Within r²SCAN+rVV10, the (001) facet of CrBr₂ (space group P4₂/mnm) (3.7 Å thick) is found to have a max. atomic spin moment m_s of 3.688 μB.

A (112̄0)-cut slab of Zr₃O (thickness ~11 Å, Ti replacing the outermost Zr atoms) was studied in HISS, where its max. atomic spin moment m_s equals 1.268 μB.